Computed values

otherwise H-covered Si(001)-2×1, band of the symmetric Ge-H stretch of GeH3 bonded to Ge (one mode per cell) at the reacting site after the step Ge2H6(g) → Ge2H5* + H* (at the two atoms of one dimer (bare Ge and bare Ge)), 2.4 nm² cell by rev-vdW-DF2 (remark: not checked against measurements; the product may have lower forms) -> absolute IR intensity A per cell (E-field perpendicular to the surface) 5.3 km/mol